Simulation summary

| Crystal | Space group | Case | Method | Remark | Result |
|---|---|---|---|---|---|
| reaction cyclo[C(CH3)N(CH3)SiN(CH3)]* → SiN(C(CH3)(NCH3))(CH3)* on Ir(111) | - | - | optB88-vdW//rev-vdW-DF2 | not checked against measurements | reaction energy relative to isolated adsorbed species, without coadsorbate interactions -0.15 eV |
| the gas-phase dissociative electron attachment e⁻ + Ta(NtBu)(OH)3 → Ta(NtBu)(OH)2⁻ + OH | - | - | PBE0-D3(BJ)//ωB97X-D3(BJ) | not checked against measurements | thermodynamic threshold (T = 0 K) 4.54 eV |
| alpha-Al2O3 | R-3c | Pd on Al's site, charge -3, atom: Al with 6 O at 1.85 to 1.97 Å, 3.3 Å from the defect | HSE06 ΔSCF on r2SCAN geometries | such values missed their lab check, which had only other elements | binding-energy shift of the Al 2p photoemission peak from its position in the defect-free material -1.62 eV |
| the reaction cyclo[C(O)CHCHCHCHCHCHCH]* + O* → cyclo[C(O)CCHCHCHCHCHCH]* + OH* on Cu(111) | - | - | rev-vdW-DF2 | this method missed its lab check | activation barrier with respect to the separately adsorbed reactants 1.12 eV |
| rutile-structured TiO$_2$ with Ti-site co-substitution of 1 Al and 1 Ta per 16-f.u. supercell | - | lowest arrangement found, stress-free, space group Fmmm, the ideal rutile cell's axes a ≤ b | DFT-LDA | not checked against measurements | cell parameter a 4.551 Å; lattice parameter b 4.551 Å; length of lattice vector c 2.922 Å; V/Z 30.25 Å³; maximum deviation of the cell angles from 90° 0.1 ° |
| an intermediate of the gas-phase ligand exchange MoOCl4 + Al(CH3)3 → MoO(CH3)Cl3 + Al(CH3)2Cl | - | singlet, with both the old and the new bonds | PW6B95-D3(BJ)//ωB97X-D3(BJ) | not checked against measurements | enthalpy relative to the separated reactants at 298 K -48.6 kJ mol⁻¹ |
| diamond cubic elemental silicon | Fd-3m, #227 | In-Ga pair (In$_\text{Si}$–Ga$_\text{Si}$), charge -1, spin 1/2, about C3v symmetry, nucleus: Si with 4 Si at 2.34 to 2.36 Å, 6.19 Å from the atom with the most spin, mean of 3 alike | HSE06 hybrid DFT | the isotropic part lacks core polarization | smallest-magnitude principal value of the ²⁹Si hyperfine tensor -11.3 MHz; intermediate-magnitude principal value of the ²⁹Si hyperfine tensor -11.8 MHz; ²⁹Si A-tensor eigenvalue of greatest magnitude -20.6 MHz |
| aqueous cleavage of the Si-O bond of SiF2-O in the ring SiF2O(SiH2O)4 (a cluster model of SiO2) by water | - | associative reaction in pure water with 3 more waters included explicitly | ωB97M-V/C-PCM//B3LYP-D4 | this method missed its lab check | Gibbs free energy of the reactant complex relative to the separated reactants at 25 °C 19.7 kJ mol⁻¹; G$_{rel}$ of the 1st TS (forming Si–O bond, 25 °C, zero at separated reactants) 42.4 kJ mol⁻¹; G$_{rel}$ of the 1st intermediate (adduct, T = 25 °C, referenced to separated reactants) 24.7 kJ mol⁻¹; Gibbs free energy of the second intermediate (adduct) relative to the separated reactants at 25 °C 51.2 kJ mol⁻¹; G(INT3, adduct) − G(separated reactants) at 25 °C 45.4 kJ mol⁻¹; relative Gibbs energy of the post-reaction complex (25 °C, separated reactants as zero) 29.2 kJ mol⁻¹ |
| reaction hfac* + O* → CF3C(O)CC(CF3)O* + OH* on Rh(211) | - | hfac: hexafluoroacetylacetonate | rev-vdW-DF2 | not checked against measurements | reaction energy relative to isolated adsorbed species, without coadsorbate interactions 0.21 eV |
| *CHCHCCH decomposition to *CHCHC + *CH over the Ni/Si-terminated (010) facet of NiSi (lattice constants b < a < c) | - | - | rev-vdW-DF2 | not checked against measurements | reaction energy relative to isolated adsorbed species, without coadsorbate interactions -0.08 eV |
| Al$_3$Zr (zirconium trialuminide) | I4/mmm, #139 | off-center Ni on the Zr site, D0₂₃ structure | RPBE | not checked against measurements | formation energy above that of the most favorable Ni site, at the Al-rich extreme where the formation energy of a native defect falls to zero 0.00 eV; formation energy above that of the most favorable Ni site, at the Zr-rich extreme where the formation energy of a native defect falls to zero 2.50 eV; formation energy relative to the most stable Ni site, at the midpoint of the chemical potential range 0.87 eV |
| α-quartz germanium oxide | - | Al substitutional on Ge (Al$_\text{Ge}$) | DD-RSH-CAM | this method missed its lab check | highest stable charge state 3 e; minimum stable charge state -1 e |
| polar Pca2₁ Hf$_{0.5}$Zr$_{0.5}$O$_2$ containing Sb on 6.25% of cation sites together with compensating O-site vacancies on 1.56% of O sites | - | unstressed, a single quasi-random Hf$_{15}$Zr$_{15}$Sb$_2$O$_{63}$ supercell, uniform P reversal in which polar and spacer layers trade places | DFT (PBEsol) | not checked against measurements | total energy change on polarization reversal with the dopant configuration frozen 21.9 meV per formula unit; half the switched polarization along c 47.2 μC cm⁻² |
| fluorinated (111) surface of cubic bixbyite Y$_2$O$_3$, 3.1 F atoms/nm² | - | reaction Y* + 3 F* + 2 HCl(g) → Y vacancy + YFCl2(g) + 2 HF(g) at a top Y atom (originally bonded to 3 O and 3 F), surface area of 1.94 nm² per cell | rev-vdW-DF2//r2SCAN+rVV10 | r2SCAN+rVV10 missed its lab check on which materials etch | ΔE$_{rxn}$ per atom removed (overall reaction) 8.03 eV |
| tricarbonyl(1,3-cyclohexadiene)ruthenium adsorbed on bare θ-TaN(0001), ending in Ta | - | adsorbed as the whole molecule, 1.12 per square nanometre | rev-vdW-DF2 | the surface is metastable, as it has a lower form | shortest bond from adsorbate Ru to surface Ta 2.77 Å |
| electron-induced heterolytic cleavage RuH$_2$(CO)$_4$ → RuH(CO)$_4$⁺ + H⁻ in the gas phase | - | - | B2GP-PLYP-D3(BJ)//ωB97X-D3(BJ) | not checked against measurements | thermodynamic threshold (T = 0 K) 9.50 eV |
| α-quartz SiO2 | P3221 | Ga on Si's site next to N on O's site, charge -1, C1 symmetry | r2SCAN meta-GGA | - | length of the defect's N-Si bond 1.689 Å; net spin magnetic moment 1 μB |
| splitting of adsorbed SiH$_3$N(C(CH$_3$)(NCH$_3$))(CH$_3$) into surface-bound SiH$_3$ and N,N'-dimethylacetamidinate fragments on the CsCl-type RuSi(110) face terminated by both ruthenium and silicon | - | Me-amd: N,N'-dimethylacetamidinate | r2SCAN+rVV10//rev-vdW-DF2 | not checked against measurements | reaction energy relative to isolated adsorbed species, without coadsorbate interactions -0.20 eV |
| gas-phase dissociative ionization e⁻ + SiMe3Et → SiMe2Et + CH3⁺ + 2 e⁻ | - | - | r2SCAN-D4//ωB97X-D3(BJ) | not checked against measurements | thermodynamic threshold (T = 0 K) 13.77 eV |
| amorphous In-Ga-Zn oxide (In:Ga:Zn = 2:1:1) | - | In atom (bonded to 6 O at 2.07 to 2.51 Å), defect-free, quenched sample 1 | HSE06 on r2SCAN geometries | such values missed their lab check, which had only other elements; a learned potential made the glass; the sign means little, as η is near 1 | ¹¹⁵In quadrupolar coupling constant C_Q 235 MHz |
| the aqueous cleavage of the Sc-O bond of ScF2(H2O)-OSc(OH)2(H2O) (a cluster model of Sc2O3) by water | - | 3 further explicit waters, in pure water, hydrolysis | LC-ωPBE-D3(BJ)/SMD//B3LYP-D4 | this method missed its lab check; includes the metal's uptake of water; the metal may hold too few waters; forms with a further bridge, which can be much lower, were left out | Gibbs free energy of the reactant complex relative to the separated reactants at 25 °C -70.1 kJ mol⁻¹; ΔG‡ (Sc–O cleavage, 25 °C, vs. separated reactants) -17.5 kJ mol⁻¹; relative Gibbs energy of the post-reaction complex (25 °C, separated reactants as zero) -38.1 kJ mol⁻¹ |
| gas-phase dissociative electron attachment e⁻ + In(C5Me5)Me2 → In(C5Me5)Me + CH3⁻ | - | - | PBE0-D3(BJ)//ωB97X-D3(BJ) | not checked against measurements | thermodynamic threshold (T = 0 K) 2.42 eV |
| vapor-phase elimination of atomic F from SiF$_2$Br$_2$ to give SiFBr$_2$ | - | - | B2GP-PLYP-D3(BJ)//ωB97X-D3(BJ) | not checked against measurements | bond dissociation energy (BDE) at 0 K 6.54 eV |
| zinc-blende GeSi | F-43m | Be on Ge's site, ordered model, charge -2, no free-carrier scattering, 1e20 defects/cm³, 300 K, relaxation-time approximation | r2SCAN + T-matrix and Boltzmann transport | this method missed its lab check on dopants that give free carriers; the real, disordered material conducts heat much less well | ν at 50% cumulative κ$_L$ 1.8 THz; phonon mean free path (MFP) at which cumulative κ reaches 50% of the total 790 nm |